When an O atom (bonded to 2 In and 2 Zn; 2.58 Å from the defect) at interstitial H (charge -1; as H on metal; nearest metals Ga at 1.8 Å, In at 2.0 Å, Zn at 2.3 Å, Ga at 2.9 Å and In at 3.2 Å) in am-InGaZnO₄ is calculated with r2SCAN (remark: not checked against measurements; a learned potential made the glass; usually not the lowest form at this charge; includes a lasting rearrangement of the glass; without the cell's charged background, about 0.2 eV higher per unit of positive charge; with the core hole its sign may differ), the O 1s BE shift (initial state only) vs. mean O BE of the defect-free film is 0.12 eV and the O 1s binding energy shift in the initial-state approximation, relative to the same atom without the defect is -0.38 eV.